Computed values

Compound & Symmetry & System & Theory & Remark & Surface energy [J/m²] \\
\hline
tetragonal ScZrS & P4/nmm, no. 129 & (100) face, 5.4 Å film & AM05 & doubtful: it includes the strain energy of another functional's geometry & 1.45 \\